First-principles data

1. a 3-atom Ta cluster on bare TiN(100), lowest form found, unreacted with the surface: r2SCAN+rVV10 (remark: this method missed its lab check; the program warned about an electronic state) energy to detach one atom as an isolated adatom 2.28 eV
2. Mo_6 cluster on a 1T-SnS2 monolayer, most stable cluster geometry obtained, surface reaction not included: PBEsol (remark: the same calculation in r2SCAN+rVV10 missed its lab check; a much lower form may have been missed; a larger cell may hold a lower, longer shape; rests on an intact structure that is metastable against reacting with the surface; the program warned about an electronic state) energy to detach one atom as an isolated adatom 1.25 eV
3. rhodium cluster containing 5 atoms, supported on iridium(111), most stable cluster geometry obtained, surface reaction not included: RPBE (remark: the same calculation in r2SCAN+rVV10 missed its lab check; a larger cell may hold a lower, longer shape; its magnetic state differs between methods) energy to detach one atom as an isolated adatom 0.75 eV
4. Pt5 cluster adsorbed on clean ZrN(100), most stable cluster geometry obtained, surface reaction not included: RPBE (remark: the same calculation in r2SCAN+rVV10 missed its lab check; a larger cell may hold a lower, longer shape; the program warned about an electronic state) energy to detach one atom as an isolated adatom 0.27 eV
5. Ni_6 cluster on 1L-MoSe2, most stable cluster geometry obtained, surface reaction not included: r2SCAN+rVV10 (remark: this method missed its lab check; rests on an intact structure that is metastable against reacting with the surface) energy to detach one atom as an isolated adatom 0.83 eV, energy to split into adsorbed clusters of 4 and 2 atoms 1.13 eV, energy to split into adsorbed clusters of 3 and 3 atoms 1.14 eV
6. Au_6 cluster on 1L-WSe2, most stable cluster geometry obtained, surface reaction not included: rev-vdW-DF2 (remark: the same calculation in r2SCAN+rVV10 missed its lab check; the program warned about an electronic state) energy to detach one atom as an isolated adatom 2.25 eV
7. a 5-atom Mn cluster on monolayer MoS2, lowest form found, unreacted with the surface: r2SCAN+rVV10 (remark: this method missed its lab check; rests on an intact structure that is metastable against reacting with the surface) energy to detach one atom as an isolated adatom 1.15 eV, energy to split into adsorbed clusters of 3 and 2 atoms 1.55 eV
8. Ag_3 supported on CH3-passivated Si(111), every top-layer Si atom capped by a single CH3, most stable cluster geometry obtained, surface reaction not included: rev-vdW-DF2 (remark: the same calculation in r2SCAN+rVV10 missed its lab check; may include a change of the surface itself) energy to detach one atom as an isolated adatom 0.87 eV
9. 3-atom Ta cluster on α-cristobalite SiO2(101) at 4.9 F nm⁻², most stable cluster geometry obtained, surface reaction not included: rev-vdW-DF2 (remark: the same calculation in r2SCAN+rVV10 missed its lab check; an atom lies within the surface; rests on an intact structure that is metastable against reacting with the surface; the program warned about an electronic state; the flat form isn't level) energy to detach one atom as an isolated adatom 5.90 eV
10. a 5-atom W cluster on bare cubic TaN(100), distorted, lowest form found, unreacted with the surface: r2SCAN+rVV10 (remark: this method missed its lab check; rests on an intact structure that is metastable against reacting with the surface; the program warned about an electronic state; the slab's magnetism may be an artefact; a soft, vacancy-free slab, unlike the real crystal) energy to detach one atom as an isolated adatom 2.52 eV
11. Mo_6 adsorbed on pristine CoSi2(111) with an outermost Si-Co-Si trilayer, most stable cluster geometry obtained, surface reaction not included: r2SCAN+rVV10 (remark: this method missed its lab check; a larger cell may hold a lower, longer shape; rests on an intact structure that is metastable against reacting with the surface; the flat form isn't level) energy to detach one atom as an isolated adatom -0.89 eV
12. tungsten cluster containing 4 atoms, supported on titanium(0001), most stable cluster geometry obtained, surface reaction not included: PBEsol (remark: the same calculation in r2SCAN+rVV10 missed its lab check; includes a change of the slab's own moment; rests on an intact structure that is metastable against reacting with the surface; the program warned about an electronic state; the slab's magnetism may be an artefact) energy to detach one atom as an isolated adatom 1.28 eV